First-principles data

## rhombohedral Mg2Cr3GaS8 [R-3m, No. 166], neutral magnesium vacancy (VMg), simulation box of 28 atoms
r²SCAN results
remark: not the ground state
average outward breathing displacement of the defect's nearest neighbours: 0.055 Å
largest displacement of a host atom: 0.088 Å

## monoclinic disodium trithiocarbonate (Na2CS3) [C2/c, No. 15], neutral carbon vacancy (VC), simulation box of 36 atoms
r²SCAN results
average outward breathing displacement of the defect's nearest neighbours: -0.343 Å
largest displacement of a host atom: 1.068 Å

## TiWCo8Al2 [P3m1], neutral Al vacancy (next to 3 Al, 12 Co and 1 Ti), 36-atom cell
r²SCAN results
average outward breathing displacement of the defect's nearest neighbours: -0.023 Å
largest displacement of a host atom: 0.189 Å

## trigonal ZrTi3Sb2P2 [P3m1, No. 156], neutral antisite antimony on the phosphorus sublattice (SbP) (next to 6 Ti), simulation box of 32 atoms
r²SCAN results
average outward breathing displacement of the defect's nearest neighbours: 0.198 Å
largest displacement of a host atom: 0.204 Å